BaCaZn4 in Immm; r2SCAN; unscreened free-carrier plasma energy ħω_p 4.53 eV; smallest eigenvalue of the unscreened plasma frequency tensor 3.60 eV; energy of the lowest plasmon mode 10.08 eV; plasmonic FOM (−Re ε/Im ε) at 633 nm 1.5; α_s (opaque sample) 29 %; VLT (10 nm film) 45 %
GaInCa₂ in No. 225; r2SCAN; unscreened free-carrier plasma energy ħω_p 6.37 eV; energy of the lowest plasmon mode 11.19 eV; plasmonic FOM (−Re ε/Im ε) at 633 nm 1.2; α_s (opaque sample) 31 %; VLT (10 nm film) 42 %; average interband contribution to Im(ε) in the 800–2500 nm range 13
IrCoYB₂ in No. 119; r2SCAN; unscreened free-carrier plasma energy ħω_p 4.60 eV; smallest eigenvalue of the unscreened plasma frequency tensor 4.08 eV; energy of the lowest plasmon mode 15.33 eV; α_s (opaque sample) 49 %; VLT (10 nm film) 32 %; width of the hyperbolic region 0.00 eV
Ni₄Ca₂AsP₃ in No. 115; r2SCAN; unscreened free-carrier plasma energy ħω_p 4.01 eV; smallest eigenvalue of the unscreened plasma frequency tensor 3.42 eV; energy of the lowest plasmon mode 17.89 eV; plasmonic FOM (−Re ε/Im ε) at 633 nm 0.49; α_s (opaque sample) 42 %; VLT (10 nm film) 47 %